compound, symmetry, case, theory, remark, surface energy per unit area [J/m²]
Y2PTe, P63/mmc, "(11-20) slab, film thickness 4.1 Å", r2SCAN+SOC, doubtful: it includes the strain energy of another functional's geometry, 0.95
Sn2Pb3Se2Te3, C2/m, "(100) slab, film thickness 6.4 Å", hybrid DFT (HSE06), doubtful: it includes the strain energy of another functional's geometry, 0.36
V2Ti2HfN5, I4/mmm, "(110) slab, film thickness 8.5 Å", DFT (r2SCAN), -, 1.30
PtLaGe3, I4mm, "(100) slab, film thickness 4.5 Å", r2SCAN+SOC, -, 0.85
PdTi2N, R-3m, "(11-20) slab, film thickness 5.9 Å", DFT (r2SCAN), -, 2.16
Cs2SCl4Br2, I4/mmm, "(100) surface, 11.1 Å film", PET-OMat-S (machine-learned potential), -, 0.07
ScZr8, P6/mmm, "(10-10) surface, 22.3 Å film", PET-MAD-S 1.6 (machine-learned potential), -, 1.96
Ga2Ti2O7, P21/c, "(010) surface, 9.8 Å film", WC, doubtful: it includes the strain energy of another functional's geometry, 0.96
NbAu, P4/mmm, "(110) surface, 12.0 Å film", rev-vdW-DF2, doubtful: it includes the strain energy of another functional's geometry, 2.04
MgCdS2, Pmc21, "(110) surface, 14.1 Å film", HISS+SOC, doubtful: it includes the strain energy of another functional's geometry, 0.51
FeRuZrSc, F-43m, "(110) slab, film thickness 8.9 Å", hybrid DFT (HSE06), doubtful: it includes the strain energy of another functional's geometry, 1.39
HfZrCoSi2, I-4m2, "(100) surface, 5.7 Å film", PET-OMat-S (machine-learned potential), -, 1.67
AuMgSb, F-43m, "(110) slab, film thickness 6.8 Å", DFT (PBEsol), -, 0.74
CuNi8Co4, C2/m, "(100) slab, film thickness 11.6 Å", r2SCAN+rVV10, doubtful: it includes the strain energy of another functional's geometry, 3.00
TcP3, Pnma, "(010) slab, film thickness 4.6 Å", DFT-LDA, doubtful: it includes the strain energy of another functional's geometry, 1.92
PbNiTh, F-43m, "(110) slab, film thickness 11.6 Å", r2SCAN+rVV10, -, 1.58
KZnSb, P-6m2, "(11-20) surface, 4.5 Å film", hybrid DFT (HSE06), -, 0.42
NaMg2InSe4, I-42m, "(100) surface, 15.6 Å film", hybrid DFT (HSE06), -, 0.58
ScYSe2, R3m, "(11-20) slab, film thickness 3.8 Å", hybrid DFT (HSE06), doubtful: it includes the strain energy of another functional's geometry, 0.79
SrTe3, P-421m, "(100) slab, film thickness 15.5 Å", DFT-LDA, doubtful: it includes the strain energy of another functional's geometry, 0.28
AlZnSbTe, R3m, "(11-20) slab, film thickness 8.7 Å", WC, doubtful: it includes the strain energy of another functional's geometry, 0.47
Ta2Ru3Al, P4/mmm, "(110) surface, 8.8 Å film", BEEF-vdW, doubtful: it includes the strain energy of another functional's geometry, 2.23
AlGa2, P4/mmm, "(001) slab, film thickness 18.4 Å", r2SCAN+D3(BJ), -, 0.75
Al2TeSe4, I4/m, "(100) surface, 11.2 Å film", HSEsol, doubtful: it includes the strain energy of another functional's geometry, 0.24
SnPdMgLi, F-43m, "(110) slab, film thickness 4.5 Å", DFT (PBEsol), -, 0.92
SrSiV2O8, P-3, "(10-10) slab, film thickness 13.8 Å", WC, doubtful: it includes the strain energy of another functional's geometry, 0.81
Fe3Co2Pd, P4/mmm, "(110) surface, 3.8 Å film", DFT (r2SCAN), -, 2.22
GaInPSb, Cm, "(010) slab, film thickness 4.2 Å", DFT (PBEsol), -, 0.44
perovskite LuGaO3, Pnma, "(001) surface, 10.3 Å film", MACE-MPA-0 (machine-learned potential), -, 1.41
Al2Ag2Sr, I4/mmm, "(100) slab, film thickness 4.3 Å", r2SCAN+SOC, doubtful: it includes the strain energy of another functional's geometry, 0.95
Ag5F4Br, I4/m, "(100) slab, film thickness 3.9 Å", DFT (r2SCAN), -, 0.43
NiPt6Co5, Immm, "(001) slab, film thickness 16.9 Å", DFT (PBEsol), -, 2.61